First-principles data

r2SCAN+rVV10 run on pristine (100) surface of TiN, reaction HfCpCl3 → Hf(C5H5)Cl2* + Cl* (HfCpCl3 = trichloro(cyclopentadienyl)hafnium), 1.16 nm² cell (remark: not checked against measurements) finished: reaction energy from the separated reactants to the adsorbed products = -2.48 eV
RPBE//rev-vdW-DF2 run on the reaction C2H6* → 2 CH3* on Al-terminated Al3Ti(110) (remark: not checked against measurements) finished: ΔE_rxn (species adsorbed separately) = 0.62 eV
r2SCAN run on low-density amorphous structure of InGaZnO4 at 5.24 grams per cubic centimetre, In atom (bonded to 6 O; 3.91 Å from the defect) at interstitial H (charge -1; as H on metal; nearest metals In at 1.8 Å, Zn at 2.0 Å, Zn at 2.4 Å, Zn at 2.5 Å and In at 3.2 Å) (remark: such values missed their lab check, which had only other elements; a learned potential made the glass; usually not the lowest form at this charge) finished: ¹¹⁵In NQCC (C_Q) = -208 MHz, asymmetry parameter η of the electric field gradient tensor = 0.75
r2SCAN run on non-crystalline In–Ga–Zn oxide with [In]:[Ga]:[Zn] = 1:1:2, O atom (bonded to 1 In, 1 Ga and 2 Zn; 3.54 Å from the defect) at an O vacancy holding two H (charge +2; as one H on metal and a hydroxyl; the missing O was bonded to 2 In and 2 Zn; nearest metals Zn at 1.8 Å, In at 2.1 Å, In at 2.4 Å, Zn at 3.0 Å and Ga at 3.4 Å) (remark: not checked against measurements; a learned potential made the glass; without the cell's charged background, about 0.2 eV higher per unit of positive charge; with the core hole its sign may differ) finished: initial-state O 1s core-level binding energy shift relative to the O average in the defect-free film = 0.37 eV, defect-induced initial-state shift in the O 1s binding energy of the same atom = 0.14 eV
ωB97M-V//ωB97X-D3(BJ) run on the gas-phase dissociation ZrCl3I → ZrCl3 + I (remark: not checked against measurements) finished: BDE at 0 K = 3.25 eV
rev-vdW-DF2 run on elementary step Mo(N(CH3)2)(ads) → Mo(ads) + N(CH3)2(ads) on the Mo(111) surface (remark: this method puts whole depositions too far uphill) finished: ΔE_rxn (species adsorbed separately) = 0.22 eV
PBEsol run on monoclinic (P21/c) ZrO2 with Ca on 3.12% of the cation sites and compensating vacancies on 1.56% of the O sites, clamped to the polar phase's (001) plane at -2% biaxial strain, in its own lowest orientation, one quasi-random Zr31CaO63 cell (remark: not checked against measurements) finished: energy above the polar Pca2_1 film = -33.2 meV per formula unit
harmonic transition-state theory on optB88-vdW//rev-vdW-DF2 run on reaction CF3C(O)2CHC(CF3)O* → hfac* + O* on Rh(111), hfac: hexafluoroacetylacetonate (remark: the same calculation in rev-vdW-DF2 missed its lab check on barriers) finished: log10 k_fwd (s⁻¹) at 200 °C = 10.0, log10 k_fwd (s⁻¹) at 300 °C = 10.5, log10 k_fwd (s⁻¹) at 400 °C = 10.8, common logarithm of the rate constant of the back reaction in s⁻¹ per site, at 300 °C and unit coverages = 3.1
r2SCAN ΔSCF on r2SCAN+rVV10 geometries run on (2×1)-reconstructed Si(100) surface with each dimer atom capped by one H, O atom (bonded to 2 Si of the surface) of reacted RuO4 (split into O2Ru (on Si) and 2 × O (on Si)), coverage 0.85 per nm² (remark: its lab check passed, but had no case like this; other products may be lower) finished: oxygen 1s ionisation energy referred to the adsorbate-free surface's vacuum level after calibration against a single measured line = 535.85 eV
r2SCAN ΔSCF on r2SCAN+rVV10 geometries run on amorphous SiO2 with 4.1 OH per nm², O atom (in O2S; bonded to S, and to Si of the surface; accepting an H bond from O) of reacted SO2 (inserted into a surface Si-O bond), coverage 0.69 per nm² (remark: not checked against measurements; one small patch, and a learned potential made the glass; the surface is metastable, as it has a lower form; other products may be lower) finished: ΔBE(O 1s) vs. O bonded to S in SO2(g) = -0.86 eV, initial-state part of BE(O 1s) − BE(1s of S-bonded O in SO2 gas) = 0.42 eV, screening contribution to the O 1s binding energy shift with respect to O bound to S in gaseous SO2 = -1.28 eV
scalar-relativistic Hartree-Fock run on isolated S⁰–W⁰ atom pair, lowest electronic state found, head-on collision, by centre-of-mass energy (remark: not checked against measurements) finished: distance of closest approach at 1000 eV = 0.581 Å, distance of closest approach at 3000 eV = 0.4104 Å
r2SCAN run on F interstitial in amorphous In-Zn-O (In:Zn = 1:2), charge -1, as a fluoride ion, with F bonded to Zn at 2.02 Å, Zn at 2.13 Å, Zn at 2.48 Å (remark: a learned potential made the glass) finished: highest harmonic vibrational frequency of the defect atoms (host fixed) = 324 cm-1, q_Bader of that F = -0.81 e
HSE06-D3//r2SCAN+rVV10 run on EtOH adsorbed on aminated monoclinic HfO2(001), with 3.8 bridging NH2 and 3.8 bridging OH per nm², coverage 0.95 per nm², intact (remark: not checked against measurements; the surface is metastable, as it has a lower form) finished: adsorption energy, negative when adsorption is favourable = -1.03 eV
rev-vdW-DF2 on r2SCAN+rVV10 geometries run on amorphous HfAl2O5, reaction Al-O + H2O → Al-OH + H-O of one molecule with one Al-O bond, at one 1.75 Å bond picked as typical, with the attacked Al bonded to 4 O, and the leaving O to 1 Al and 2 Hf at angles of 96° and 126° to the bond (remark: not checked against measurements; a learned potential made the glass; other bonds change too; the search is unsure in glasses with a metal; includes a lasting rearrangement of the glass) finished: encounter complex energy relative to the infinitely separated molecule and glass = 0.56 eV
rev-vdW-DF2 run on a 4-layer stack of H-MoTe2 in AbA BaB AbA BaB stacking, sites lettered from the bottom, anions in capitals (remark: not checked against measurements) finished: average electrostatic potential at the atoms of layer 2 relative to those of layer 1 (layers numbered from the bottom) = 9.4 mV, average electrostatic potential at the atoms of layer 3 relative to those of layer 2 (layers numbered from the bottom) = 0.0 mV, average electrostatic potential at the atoms of layer 4 relative to those of layer 3 (layers numbered from the bottom) = -9.4 mV
a collision-limit estimate on r2SCAN-D4//PBE0-D3(BJ) run on gas-phase reaction GeCl3(OtBu) → GeCl2(OtBu) + Cl (remark: not checked against measurements) finished: log10(k∞,max/s⁻¹) at 200 °C = -23.0, log10(k∞,max/s⁻¹) at 300 °C = -16.0, log10(k∞,max/s⁻¹) at 400 °C = -11.1